Calculated properties

Compound & Space group & Case & Functional & Remark & Result \\
\hline
Cu2ZrS3 & C2/m & (110) surface, 10.9 Å film & mBEEF & doubtful: it includes the strain energy of another functional's geometry & surface formation energy 0.47 J/m² \\
SnCsF$_{2}$Br (010) surface & Cm, No. 8 & 10.7 Å film & DFT (LDA) & - & E$_{vac}$ − E$_{CBM}$ 2.79 eV \\